DFT results

α-cristobalite SiO₂(101) at a hydroxyl coverage of 4.9 nm⁻² (one OH per silanol Si), reaction O-H* + SnMe(NMe2)3 → O-Sn(NMe2)3* + CH4 (first ligand exchange), computational cell spanning 1.63 nm^2 by r²SCAN+rVV10 -> energy of the slab's highest occupied state with respect to vacuum prior to reaction -8.31 eV, lowest unoccupied energy level of the starting slab with respect to vacuum -1.60 eV, change in the supercell dipole moment along the outward surface normal from the pre-reaction surface to the TS 0.80 e Å